F_O in amorphous In-Ga-Zn-O (In:Ga:Zn = 2:1:2) (at an O site originally bonded to Zn at 2.03 Å, Zn at 2.08 Å, In at 2.11 Å, In at 2.25 Å, Fermi level at the conduction band minimum, against ½F2 and ½O2) was studied in HISS (remark: a learned potential made the glass; not checked against measurements; one site in one model; includes a lasting rearrangement of the glass), where its formation energy (charge +1) equals -1.07 eV.
Within transition-state theory with Eckart tunneling on PW6B95-D3(BJ)//ωB97X-D3(BJ), the gas-phase reaction between MoF6 and atomic H yielding MoF5 and HF by abstraction (remark: not checked against measurements) is found to have a log10 of the rate constant in cm³ molecule⁻¹ s⁻¹ (100 °C, high-pressure limit) of -12.3, a log10 of the rate constant in cm³ molecule⁻¹ s⁻¹ (200 °C, high-pressure limit) of -11.8, a log10 of the rate constant in cm³ molecule⁻¹ s⁻¹ (300 °C, high-pressure limit) of -11.4 and a log10 of the rate constant in cm³ molecule⁻¹ s⁻¹ (400 °C, high-pressure limit) of -11.0.
Rh on Mg's site in MgO (Fm-3m) (charge +1, no free-carrier scattering, 1e20 defects/cm³) was studied in PBEsol (partly with r²SCAN force constants) + T-matrix and Boltzmann transport (remark: the same calculation in r2SCAN missed its lab check on dopants that give free carriers; the defect's scattering is probably a little low), where its lattice thermal conductivity at 300 K (free paths limited by boundaries to 20 nm) equals 17.2 W/(m K), its lattice thermal conductivity at 300 K (free paths limited by boundaries to 100 nm) equals 26.3 W/(m K) and its lattice thermal conductivity at 300 K (free paths limited by boundaries to 1000 nm) equals 34.2 W/(m K).
Me-amd* + CH3OH* → HMe-amd* + CH3O* on the Ru(10-15) surface (HMe-amd: N,N'-dimethylacetamidine, Me-amd: N,N'-dimethylacetamidinate) was studied in RPBE//rev-vdW-DF2 (remark: not checked against measurements), where its reaction energy (each species adsorbed separately) equals -0.13 eV.
A Cl atom (bonded to Si) of intact adsorbed SiHCl3 on (2×2)-O_fcc/Ir(111) at θ_O = 0.25 (coverage 0.98 per nm²) was studied in PBEsol ΔSCF on r²SCAN+rVV10 geometries (remark: its lab check passed, but had no case like this; partly dissociated, with a bond stretched by over 18%; at best metastable, as a reacted form is lower), where its core-level Cl 2p3/2 binding energy (from the Fermi level, calibrated to one measured line) equals 197.91 eV.
Within PBEsol + non-self-consistent spin-orbit coupling on rescaled r²SCAN geometries, a free-standing 0.55 nm thick (100) film of IrSi (Pnma) (6 atomic layers, both faces Si-terminated and cut 1.00 Å above the next Ir layer) is found to have a density of states at the Fermi level of 0.611 states/(eV atom).
F⁻ formation from gaseous LuF2 by electron-induced ion-pair dissociation, leaving LuF⁺ was studied in ωB97M-V//ωB97X-D3(BJ) (remark: not checked against measurements), where its thermochemical threshold energy at 0 K equals 9.58 eV.
Au migration by the interstitial mechanism in MoSi2 (I4/mmm) was studied in PBEsol on r²SCAN geometries (remark: not checked against measurements; may not be converged with the cell's size), where its solution energy at the highest saddle (against bulk Au) equals 7.20 eV.
Within r²SCAN+rVV10 on rescaled r²SCAN geometries, Cl trapped at a vacancy of Al in IrAl (Pm-3m) (remark: not checked against measurements; the real crystal is probably full of vacancies, unlike this ideal one; the small cell strains the interstitial, raising its energy) is found to have a log10 of the vacancies per host atom needed to trap half of the Cl (100 °C) of -56.3, a log10 of the vacancies per host atom needed to trap half of the Cl (400 °C) of -31.3 and a log10 of the vacancies per host atom needed to trap half of the Cl (800 °C) of -19.7.
one Zr atom on free-standing graphene with a six-atom hole (one ring) whose 6 rim atoms each carry one H was studied in r²SCAN+rVV10 (remark: not checked against measurements), where its barrier to pass through the sheet from where it lands equals 0.82 eV.
Within HSE06, La_B in zinc blende BP (neutral, La relaxed off the site) (remark: from a small supercell, whose images affect the defect strongly; rough, as an atom is too loosely held to be harmonic; the force constants are rough) is found to have a stretching force constant between La and P (the 3 nearest P among the neighbors of La and of its starting site) of 12.1 eV/Å², a stretching force constant between La and B (the 2 nearest B among the neighbors of La and of its starting site) of 3.5 eV/Å² and a stretching force constant between La and P (the 4th nearest P among the neighbors of La and of its starting site) of 8.3 eV/Å².
Ti-substituted Pca2₁ HfO2, 6.25% of cation sites ((111) film at +3% biaxial strain, one quasi-random Hf30Ti2O64 cell, single domain, axis 1 the long one and 3 along the polarization as counted from fluorite) was studied in LDA (remark: not checked against measurements; linear only in small strains), where its piezoelectric constant d33,f of a clamped film (along its normal) equals 1.44 pm/V.